{"formula": "CaZnGe", "sg": "P4/nmm", "xc": "DFT-LDA", "electronic DOS in a window of about ±0.2 eV centered on the Fermi energy [states/eV per atom]": 0.178}
{"formula": "Li₂AgSn", "sg": "F4̄3m", "xc": "r2SCAN+SOC", "electronic DOS in a window of about ±0.2 eV centered on the Fermi energy [states/eV per atom]": 0.260, "average Fermi velocity [10⁵ m/s]": 10.13, "Drude plasma energy ħω_p averaged over directions [eV]": 6.460, "mean ρ_0 × λ over crystal directions [10⁻¹⁶ Ω m²]": 12.38}
{"formula": "SrCaSc₄O₈", "sg": "F4̄3m", "case": "ε_biax = +1.5% in the (110) plane", "xc": "rigid-ion Morse (force field)", "cell volume per atom [Å3/atom]": 14.2}
{"formula": "Zr₂PtNiGe₂", "sg": "P4̄m2", "xc": "optB88-vdW", "enthalpy of formation [eV/atom]": -0.89}
{"formula": "KSeO₂H", "sg": "P2₁/m", "xc": "HSE", "remark": "doubtful", "electron effective mass m* [mₑ]": 0.76}
{"formula": "VCo5", "sg": "Cmmm", "xc": "PBEsol+DMFT", "largest screened d-shell local moment in the paramagnetic phase [Bohr magnetons]": 0.501, "largest instantaneous d-electron local moment [Bohr magnetons]": 1.880, "quasiparticle mass renormalization": 1.799}
{"formula": "IrGe", "sg": "P4/nmm", "xc": "HSE", "remark": "without LO-TO splitting", "highest phonon wavenumber at q = 0 (without LO–TO splitting) [cm-1]": 228}
{"formula": "Sc₂NbSi₂", "sg": "P4/mbm", "xc": "GGA-PBEsol", "B_0 [GPa]": 123}